Simulation summary

ordered KBaAs0.75P0.25 [P-43m, cubic]; DFT-LDA (remark: doubtful: it includes the strain energy of another functional's geometry); mixing enthalpy with respect to F-43m KBaP and F-43m KBaAs: 0.922 meV/atom